Calculated properties

Task: estimate the DFT-HSE06 result for the Si_{C}–Ga_{Si} complex in 4H-SiC (remark: Ga_Si–Si_C can rearrange into a lower defect).
Answer: pair binding energy for Fermi energy at mid-gap (energy cost of separating the pair) -0.21 eV, pair binding energy for Fermi energy at the conduction band edge (energy cost of separating the pair) -0.21 eV and pair binding energy for neutral defects (energy cost of separating the pair) 0.98 eV

Q: What does r²SCAN with HSE06 band edges give for the point defect V_{Ba} in Ba6Sc2Al4O15 [P2/c, no. 13] (site 4g at 0.03 0.25 0.59, in the growth that favours it most) (remark: further charges may be stable)?
A: The defect formation energy ΔHD,q (q = 0, EF = EV) is 3.86 eV, the defect formation energy ΔHD,q (q = -1, EF = EV) is 4.96 eV and the defect formation energy ΔHD,q (q = -2, EF = EV) is 6.25 eV.

Task: estimate the r²SCAN+rVV10 with HSE06 band edges result for the point defect K_{Ag} in K3Ag3As2 [R-3m, no. 166].
Answer: number of unpaired electrons (q = +1) 1 and number of unpaired electrons (q = 0) 0.00

Task: estimate the r²SCAN+rVV10 result for a C7H9Cl4Hg2NO(100) slab [P-1, no. 2] (top layer H, then Cl, O, H, Cl, C, H and HgC3H3, from the bulk band edges).
Answer: CBM depth below vacuum 4.2 eV